Sr₂Pt₅Cu₅ (Cmmm, orthorhombic), slab: large / RPBE (remark: +0.41 eV on another face) / ΔE_O* − ΔE_CO* from RPBE 1.447 eV